compound; symmetry; functional; volume per atom [Å3/atom]
MgGaAlSe₂Te₂; P1, triclinic; r²SCAN; 29.1
AgSn2; R-3m; HSE06; 25.7